crystal, space group, functional, volume [Å³ per atom]
Fe15Pt40As, P1, r2SCAN meta-GGA, 14.7
Ti3C2Sb, P63/mmc, r2SCAN meta-GGA, 13.2